DFT results

At the GGA-PBEsol level, hexagonal HfPdSi (10-10) (P-62m) (thickness t = 7.6 Å) shows an electronic density of states near the Fermi level (within about 0.2 eV) of 0.481 states/eV per atom.
At the r²SCAN level, a thin (001)-oriented layer of Cu3Sn (≈10 Å thick, Sn → In substitution at the outermost Sn sites) shows an electronic density of states near the Fermi level (within about 0.2 eV) of 0.311 states/eV per atom.
According to DFT-LDA, cubic Y2RhPd (110) (Fm-3m) (thickness t = 9.7 Å) has an electronic density of states near the Fermi level (within about 0.2 eV) of 0.562 states/eV per atom.
At the DFT-LDA level, monoclinic MgAg8In2 (001) (C2/m) (thickness t = 12.6 Å) (remark: doubtful) shows an electronic density of states near the Fermi level (within about 0.2 eV) of 0.318 states/eV per atom.
According to r²SCAN, hexagonal SrPd2In (10-10) (P6_3/mmc) (thickness t = 7.9 Å) (remark: doubtful) has an electronic density of states near the Fermi level (within about 0.2 eV) of 0.507 states/eV per atom.
At the r²SCAN level, hexagonal Ti2NSb (P6_3/mmc) shows an electronic density of states near the Fermi level (within about 0.2 eV) of 0.481 states/eV per atom.
According to GGA-PBEsol, tetragonal YScSi (100) (I4/mmm) (thickness t = 4.2 Å) has an electronic density of states near the Fermi level (within about 0.2 eV) of 1.506 states/eV per atom.
According to r2SCAN+D3(BJ)-ATM, La2InGa (Fm-3m) has an electronic density of states near the Fermi level (within about 0.2 eV) of 0.487 states/eV per atom and a ⟨vF⟩ of 4.156 10⁵ m/s.
According to v2-sregTM, Zr3Ga7 (C2/m) has an electronic density of states near the Fermi level (within about 0.2 eV) of 0.377 states/eV per atom.
According to r²SCAN, cubic NaReF6 (001) (Fm-3m) (thickness t = 8.4 Å) has an electronic density of states near the Fermi level (within about 0.2 eV) of 0.719 states/eV per atom, a spin polarization P close to the Fermi level of 100 % and a largest local magnetic moment (spin contribution) of 1.093 μB.
At the EV93 level, tetragonal MgLaRhGe2 (100) (I-4m2) (thickness t = 6.2 Å) shows an electronic density of states near the Fermi level (within about 0.2 eV) of 0.719 states/eV per atom.
According to MS-PBEl, orthorhombic HfAu5 (010) (Cmmm) (thickness t = 12.0 Å) has an electronic density of states near the Fermi level (within about 0.2 eV) of 0.507 states/eV per atom.
According to HSE, the (10-10) surface of Ti3Ni3GeSi2 (P-62m) (5.3 Å film) has an electronic density of states near the Fermi level (within about 0.2 eV) of 0.478 states/eV per atom.
At the optB86b-vdW level, cubic PtGaGe (110) (F-43m) (thickness t = 6.3 Å) (remark: doubtful) shows an electronic density of states near the Fermi level (within about 0.2 eV) of 0.347 states/eV per atom.
At the GGA-PBEsol level, the (110) surface of MgZr3Pt2PdAl2 (Amm2) (5.2 Å film) shows an electronic density of states near the Fermi level (within about 0.2 eV) of 0.825 states/eV per atom.
According to HSE, rhombohedral Sc5C (R-3m) has an electronic density of states near the Fermi level (within about 0.2 eV) of 1.015 states/eV per atom.
According to DFT-LDA, tetragonal WCo2Ni (I4/mmm) has an electronic density of states near the Fermi level (within about 0.2 eV) of 1.188 states/eV per atom and a ⟨vF⟩ of 2.197 10⁵ m/s.
According to r²SCAN, KAgInCl6 (C2) has an electronic density of states near the Fermi level (within about 0.2 eV) of 0.603 states/eV per atom.
According to HISS, monoclinic Ni3Si4 (001) (C2/m) (thickness t = 4.5 Å) has an electronic density of states near the Fermi level (within about 0.2 eV) of 0.367 states/eV per atom.
At the GGA-PBEsol level, tetragonal Nb2IrSi2 (100) (P4/mbm) (thickness t = 9.2 Å) shows an electronic density of states near the Fermi level (within about 0.2 eV) of 0.667 states/eV per atom.
At the DFT-LDA level, the (110) surface of AuInSb (F-43m) (11.8 Å film) shows an electronic density of states near the Fermi level (within about 0.2 eV) of 0.545 states/eV per atom.
According to GGA-PBEsol, monoclinic Rh4NiZn (C2/m) has an electronic density of states near the Fermi level (within about 0.2 eV) of 1.441 states/eV per atom, a VRH shear modulus G of 106.6 GPa, an E_Hill of 279.8 GPa, a ν (Hill average) of 0.313, a vL (polycrystal) of 5.847 km/s and a polycrystalline shear wave velocity of 3.053 km/s.
According to DFT-LDA, a thin (101)-oriented layer of TaIr (~11 Å thick ({210} of the parent cubic lattice), outermost Ir replaced by Pd) has an electronic density of states near the Fermi level (within about 0.2 eV) of 0.875 states/eV per atom.
At the vdW-DF-cx level, TaW2Mo2 (R-3m) shows an electronic density of states near the Fermi level (within about 0.2 eV) of 0.431 states/eV per atom.